Ga substituting for Al (next to 11 Al and 1 Ge) in Al8Ge (I4/mmm) (1 in 24) was studied in DFT (r2SCAN), where its density of states within about 0.4 eV of the Fermi level equals 0.402 states/eV per atom. Within HISS, the neutral He interstitial in Ge1 N2 Si1 V4 (P-6m2) (periodic cell with 32 atoms) (remark: doubtful: the cells may be in different spin or electronic states, so their differences needn't come from the stated change) is found to have a density of states within about 0.4 eV of the Fermi level of 0.429 states/eV per atom. W substituting for Mo (next to 3 Mo, 1 Ti and 12 V) in TiV8Mo3 (P3m1) (1 in 9) was studied in DFT (r2SCAN), where its density of states within about 0.4 eV of the Fermi level equals 0.718 states/eV per atom. A substitutional N impurity at the C site in Al2 C1 V3 (P4132) (1 in every 4 substituted) was studied in hybrid DFT (HSE06), where its density of states within about 0.4 eV of the Fermi level equals 0.359 states/eV per atom. Within hybrid DFT (HSE06), C1 Se3 Te4 Y8 (R-3m) is found to have a density of states within about 0.4 eV of the Fermi level of 0.298 states/eV per atom. Within DFT (PBEsol), a substitutional C impurity at the N site in Ba4 F1 N2 (R-3m) (1 in every 8 substituted) is found to have a density of states within about 0.4 eV of the Fermi level of 0.308 states/eV per atom. As1 Sn2 Te1 (R-3m) was studied in DFT (PBEsol), where its density of states within about 0.4 eV of the Fermi level equals 0.456 states/eV per atom. Within DFT (r2SCAN), Ge3 Ru1 Sr1 (P63/mmc) is found to have a density of states within about 0.4 eV of the Fermi level of 0.370 states/eV per atom. Within MS0, Al3 Cu1 La3 Si2 (P31m) is found to have a density of states within about 0.4 eV of the Fermi level of 0.432 states/eV per atom. A substitutional Pd impurity at the Cu site in Al3 Cu1 Nb2 (P63/mmc) (8.33% Pd doping) was studied in r2SCAN+SOC, where its density of states within about 0.4 eV of the Fermi level equals 0.321 states/eV per atom. Within r2SCAN+SOC, Ag4 Al3 Sr2 Zn1 (P-4m2) is found to have a density of states within about 0.4 eV of the Fermi level of 0.514 states/eV per atom. Within DFT (r2SCAN), C6 Nb2 Ta3 V1 (P3m1) is found to have a density of states within about 0.4 eV of the Fermi level of 0.355 states/eV per atom. Within DFT (PBEsol), Sr substituting for Ca in Ba3Ca (C2/m) (1 in 8) is found to have a density of states within about 0.4 eV of the Fermi level of 1.747 states/eV per atom. Within DFT (PBEsol), a substitutional vanadium impurity at the Ti site (site 1 of 2) in Sn1 Ti3 (I4/mmm) (1 in every 27 substituted) is found to have a density of states within about 0.4 eV of the Fermi level of 1.244 states/eV per atom, a spin polarisation near the Fermi level of 2.12 %, a net spin moment of the cell of 2.085 μB and a largest spin moment on one atom of 1.361 μB. Cu4 Zn3 (R-3) was studied in MGGAC, where its density of states within about 0.4 eV of the Fermi level equals 0.250 states/eV per atom. Mo1 Ru1 V1 W1 (F-43m) was studied in DFT (PBEsol), where its density of states within about 0.4 eV of the Fermi level equals 1.003 states/eV per atom. Within rMS-RPBEl, Co3 Si5 Zr2 (C2/c) is found to have a density of states within about 0.4 eV of the Fermi level of 0.310 states/eV per atom, a spin polarisation near the Fermi level of 1.58 % and a largest spin moment on one atom of 0.409 μB. A neutral Ga monovacancy (4-fold site) in Ga7 Pt2 Sc1 (I4/mmm) (periodic cell with 30 atoms) was studied in DFT (r2SCAN), where its density of states within about 0.4 eV of the Fermi level equals 0.315 states/eV per atom. A neutral Mg interstitial in Ga1 In2 Mg5 (C2/m) (periodic cell with 32 atoms) was studied in hybrid DFT (HSE06), where its density of states within about 0.4 eV of the Fermi level equals 0.303 states/eV per atom. A substitutional Co impurity at the Pt site (14-fold site) in Ca1 Pt3 Sc2 (P4/mmm) (1 in every 12 substituted) was studied in DFT (r2SCAN), where its density of states within about 0.4 eV of the Fermi level equals 0.506 states/eV per atom. Mn1 Pt6 Ti5 (Immm) was studied in r2SCAN+rVV10, where its density of states within about 0.4 eV of the Fermi level equals 0.729 states/eV per atom, its spin polarisation near the Fermi level equals 1.16 % and its largest spin moment on one atom equals 4.012 μB. Within HLE17, a neutral Ni antisite on the Pt site in Al6 Ni5 Pt1 (P4/mmm) (periodic cell with 48 atoms) is found to have a density of states within about 0.4 eV of the Fermi level of 0.341 states/eV per atom. A neutral Sc antisite on the Ru site in Co1 Ru3 Sc2 (R-3m) (periodic cell with 24 atoms) was studied in DFT (r2SCAN), where its density of states within about 0.4 eV of the Fermi level equals 0.804 states/eV per atom, its spin polarisation near the Fermi level equals -13.05 %, its net spin moment of the cell equals 4.263 μB and its largest spin moment on one atom equals 1.460 μB. Ge1 Ir1 Ti1 (P-6m2) was studied in hybrid DFT (HSE06), where its density of states within about 0.4 eV of the Fermi level equals 0.479 states/eV per atom.